| Compound | Symmetry | Case | Method | Remark | Result |
|---|---|---|---|---|---|
| In1 Se2 Ta1 | P-6m2 | r2SCAN lattice parameters and atomic positions | r2SCAN + spin-orbit coupling + Boltzmann transport with a constant mean free path | the same calculation in r2SCAN missed its lab check; the lattice has imaginary phonons at 295 K in one or more functionals; a component's sign depends on the scattering that is assumed | normal Hall coefficient at 295 K (low field along a, negative for n-type conduction) 6.46 ×10⁻¹⁰ m³/C; ordinary part of the weak-field Hall coefficient at 295 K for H//c (RH < 0 if electron-like) 2.04 ×10⁻¹⁰ m³/C; directionally averaged low-field Hall coefficient R0 at T = 295 K 4.99 ×10⁻¹⁰ m³/C |
| cleavage of adsorbed BHOC(CF3)(CHC(CF3)(O)) into surface-bound hexafluoroacetylacetonate and BH on the (0001) face of ruthenium | - | hfac: hexafluoroacetylacetonate | RPBE//rev-vdW-DF2 | not checked against measurements | reaction energy for separately adsorbed reactants and products 0.54 eV |
| Si3H8/HfSi(210) (Si termination, lattice parameters b < c < a) | - | - | r2SCAN+rVV10//rev-vdW-DF2 | the same calculation in rev-vdW-DF2 missed its lab check on binding energies; an adsorbate has partly split | adsorption free energy in the harmonic approximation at 200 °C and 10 Pa -1.14 eV; adsorption free energy in the harmonic approximation at 300 °C and 10 Pa -0.83 eV; adsorption free energy in the harmonic approximation at 400 °C and 10 Pa -0.52 eV |
| NbAl3 (niobium trialuminide) | I4/mmm | (213)-oriented surface, outer planes as cut: Al/Al/Nb/Al at depths of 0.0/0.4/0.7/1.1 Å, axes: 3.8 × 3.8 × 8.6 Å | r2SCAN+rVV10//rev-vdW-DF2 | not checked against measurements | work function 4.24 eV |